First-principles data

According to DFT-LDA, monoclinic MgCaBa2N8 (C2, monoclinic) (remark: doubtful: it includes the strain energy of another functional's geometry) has a mixing energy relative to BaCaN4 and BaMgN4 in the C2 structure of 32.30 meV/atom.